1. monoclinic Be1 S2 Te2 Zn3 [C2, No. 5]: DFT-HSE06 (remark: doubtful: it includes the strain energy of another functional's geometry) ΔH$_{mix}$ relative to BeZn$_{3}$Te$_{4}$ (I$\bar{4}$2m) and BeZn$_{3}$S$_{4}$ (I$\bar{4}$2m) 43.02 meV/atom